Calculated properties

r²SCAN run on Co₃Pd₄ in I4/mmm, no. 139 finished: mass density = 10.73 g/cm³, decomposition energy ΔEd (compound minus competing phases) = 21 meV per atom, cohesive energy = 4.37 eV atom⁻¹, electronic DOS g(EF) = 0.88 per eV per atom
PET-MAD run on Ti2Sn3O10 in Cmm2, (010) surface finished: non-dissociative H₂O adsorption energy for structures optimised and evaluated with a machine-learning interatomic potential = -1.06 eV
r²SCAN run on AgCuHgGeS₄ in I4̄, no. 82 finished: modulus of rigidity = 21 GPa, tensile modulus = 56 GPa
r²SCAN run on Ni₆CuAl in P4/mmm, no. 123 finished: mass density = 8.49 g/cm³, decomposition energy ΔEd (compound minus competing phases) = 38 meV per atom, cohesive energy = 4.58 eV atom⁻¹, electronic DOS g(EF) = 0.67 per eV per atom
r²SCAN run on AuSn2 in Pbca finished: E_form = -0.09 eV atom⁻¹; vs measured: formation enthalpy = -42.43 kJ/mol, or -0.1466 eV/atom (ε, 273 K)
HSE06+D3 run on Tl₂TeO₂F₄ in C2/m, no. 12 finished: magnetic moment per atom = 0.00 Bohr magnetons per atom
r²SCAN run on Heusler Co2FeGe in Fm-3m, (331) surface finished: surface energy per unit area = 2.23 J/m²
r²SCAN run on (001) Ti₇Al₂₄Sb surface in P4/mmm, no. 123 finished: surface energy per unit area = 1.54 J/m²
GGA-PBEsol run on La₇GaTi₈Sb₈O₄₈ in P312, no. 149 finished: magnetic moment per atom = 0.00 Bohr magnetons per atom
HSE run on GaAl2Te3 in C2/m finished: calculated bandgap = 1.99 eV
r²SCAN run on (201) Sc₂Co₅GaB₂ surface in P4/mbm, no. 127 finished: work function φ = 4.14 eV
r2SCAN+D4 run on TaNbS4 in Pm finished: mass density = 5.58 g/cm³, decomposition energy ΔEd (compound minus competing phases) = -5 meV per atom
the study of doping limits (r2SCAN, against HSE06's band edges) run on Al2GeS in I-42d finished: n-type doping limit (E_CBM − EF) = 0.07 eV, p-type doping limit above the VBM = 0.33 eV
r2SCAN+rVV10 run on NaCuS₂ in P2₁/c, no. 14 finished: magnetic moment per atom = 0.00 Bohr magnetons per atom
r²SCAN run on Sr5LaO6 in C2/m, (10-1) surface finished: work function φ = 3.00 eV
r2SCAN+rVV10 run on Pt₂S₃ (platinum sesquisulfide) in Pmmn, no. 59 finished: magnetic moment per atom = 0.00 Bohr magnetons per atom
r²SCAN run on Y₂Ge in P6̄2m, no. 189, without spin polarization finished: mass density = 5.38 g/cm³, cohesive energy = 4.76 eV atom⁻¹, electronic DOS g(EF) = 1.236 per eV per atom
r2SCAN+rVV10 run on Ti5CuSb3 in P63/mcm, (10-10) surface finished: work function φ = 4.39 eV
the study of adsorption in the RPA (on RPBE's orbitals and structures) run on (001) La₂NiIr surface in Amm2, no. 38 finished: RPA energy of CO bound to a single surface atom minus that at its lowest-energy other site = 0.17 eV
r2SCAN+rVV10 run on CdAlSbS in R3m, no. 160, neutral missing sulfur atom (VS), S-rich conditions finished: formation energy E_f = 3.49 eV
r²SCAN run on La₅Ge₃ in P6₃/mcm, no. 193 finished: E_form = -0.82 eV atom⁻¹
r²SCAN run on rocksalt tin telluride finished: mass density = 6.31 g/cm³, decomposition energy ΔEd (compound minus competing phases) = -34 meV per atom, cohesive energy = 3.01 eV atom⁻¹; vs measured: density = 6.15 g/cm³ (solid at the melting point), cohesive energy = 568 kJ/mol (heats of formation)
r2SCAN+rVV10 run on MoIn₃₁P₃₂ in P4̄3m, no. 215 finished: modulus of rigidity = 33 GPa, tensile modulus = 86 GPa
r2SCAN, against HSE06's band edges run on Zn2TiO4 in P4322, Ti on Zn's site finished: trap depth of the deepest defect level, relative to the nearest band edge = 0.91 eV